Calculated properties

With r²SCAN+rVV10 shifted to the HSE06 gap, we obtain for monoclinic CaAsSe3 (P21/c) a theoretical onset–gap separation (E_onset − E_gap) of 0.18 eV, a photon energy hν at the 10 per micron onset of direct absorption of 2.58 eV, a direct-transition absorption coefficient α(589 nm) of 0.00 per μm and a theoretical maximum power conversion efficiency of a 0.5 μm thick solar cell from direct absorption of 11.9 %.
With r²SCAN+U shifted to the HSE06 gap, we obtain for tetragonal RaSr2CoO5 (I4/mcm) a theoretical onset–gap separation (E_onset − E_gap) of 0.09 eV, a photon energy hν at the 10 per micron onset of direct absorption of 1.70 eV, a direct-transition absorption coefficient α(589 nm) of 14 per μm and a theoretical maximum power conversion efficiency of a 0.5 μm thick solar cell from direct absorption of 28.1 %.
Calculations on rhombohedral TlNdS2 (R-3m) with r²SCAN+rVV10 shifted to the HSE06 gap (remark: 4f levels left out) yield a theoretical onset–gap separation (E_onset − E_gap) of 0.91 eV, a photon energy hν at the 10 per micron onset of direct absorption of 3.89 eV, a direct-transition absorption coefficient α(589 nm) of 0.00 per μm and a theoretical maximum power conversion efficiency of a 0.5 μm thick solar cell from direct absorption of 2.6 %.
With r²SCAN shifted to the HSE06 gap, we obtain for monoclinic La5Rh2O12 (C2/m) a theoretical onset–gap separation (E_onset − E_gap) of 0.06 eV, a photon energy hν at the 10 per micron onset of direct absorption of 0.80 eV, a direct-transition absorption coefficient α(589 nm) of 14 per μm and a theoretical maximum power conversion efficiency of a 0.5 μm thick solar cell from direct absorption of 19.5 %.